Calculated properties

When an In atom (bonded to 5 O at 2.04 to 2.38 Å) in amorphous InGaZnO₄ (a-InGaZnO₄) (quenched structure 8, no defects) is calculated with LAK on r2SCAN geometries (remark: such values missed their lab check, which had only other elements; a learned potential made the glass), the ¹¹⁵In quadrupolar coupling constant C_Q is -292 MHz.